{"formula": "monoclinic Cu2IrPt4Rh2", "sg": "C2/m, monoclinic", "xc": "r²SCAN+rVV10", "theoretical density [g/cm3]": 17.25, "energy of cohesion [eV atom⁻¹]": 5.81, "DOS at EF [per eV per atom]": 1.165}
{"formula": "rhombohedral K2O6SbTa", "sg": "R3, rhombohedral", "xc": "r²SCAN", "theoretical density [g/cm3]": 5.14, "decomposition energy ΔEd (compound minus competing phases) [meV atom⁻¹]": 58, "energy of cohesion [eV atom⁻¹]": 5.22}